Simulation summary

PBE+D3(BJ) run on rock-salt zinc sulfide finished: total energy per atom referenced to the zinc-blende (B3) structure = 248.7 meV per atom